Calculated properties

L21 Ni2ScAl / r2SCAN (remark: not checked against measurements) / G/A (ballistic) across (001) 0.704 ×10¹⁵ S/m² / G/A (ballistic) across (110) 0.839 ×10¹⁵ S/m² / G/A (ballistic) across (111) 0.925 ×10¹⁵ S/m² / average Sharvin conductance per unit area over all plane orientations 0.836 ×10¹⁵ S/m²
Ca2Zn3Sn6 (Cmcm, No. 63), r2SCAN structure, axes c < a < b / HSE06 / G/A (ballistic) across (111) 0.249 ×10¹⁵ S/m²
Rb2Au3Tl (Pmma, No. 51), r2SCAN structure, axes a < b < c / PBEsol / G/A (ballistic) across (111) 0.0935 ×10¹⁵ S/m²
LaMgRh (Pnma), r2SCAN structure, axes b < a < c / HSE06 / G/A (ballistic) across (111) 0.327 ×10¹⁵ S/m²